DFT results

Compound, Symmetry, System, Method, Remark, Result
CuGeF6, P3, -, SevenNet-0 (machine-learned potential), -, bulk modulus K 28 GPa
BaLaAgSe3 (barium lanthanum silver selenide), P21/m, -, r2SCAN meta-GGA, -, E_f -1.9 eV per atom
intermetallic Ni4Cu3, I4/mmm, -1.5% biaxial strain in the (001) plane, DFT (PBEsol), -, magnetic moment per atom 0.3 μ_B/atom
Zr2S3, C2/m, -0.75% uniaxial strain along [100], rSCAN, -, N(E) within ~0.2 eV of EF 0.462 states/eV per atom
ScTi2CrO6, R3, -, DFT (PBEsol), doubtful, volume 10 A^3/atom
monoclinic AlNbO4, C2/m, "+1.5% uniaxial strain along [010], other dimensions held", evGW0@PBEsol, -, computed smallest direct gap 6.387 eV
intermetallic CrHg3, I4/mmm, -, DFT (PBEsol), not the ground state, N(E) within ~0.4 eV of EF 0.487 states/eV per atom; largest single-site spin moment (m_max) 3.805 Bohr magnetons; MCA energy (positive for easy-axis anisotropy) -0.069 meV atom⁻¹; magnetocrystalline anisotropy energy per unit volume (positive values favor an easy axis) -0.553 MJ/m³; M_orb for the most magnetic atomic species -0.070 Bohr magnetons; G_VRH 7.42 GPa
C4O2Se4, P21/c, +0.75% biaxial strain in the (010) plane, r2SCAN+D3(BJ), -, effective mass of electrons 2.29 m_e